Computed values

DFT (r2SCAN) predicts that N at the [001] Σ13 (510) symmetric tilt grain boundary in bcc Mo (lowest-energy interstitial site, one solute atom per 0.76 nm²) (remark: this method missed its lab check) has an energy of the segregated solute minus that of the solute on an interstitial site in bulk Mo of -1.93 eV.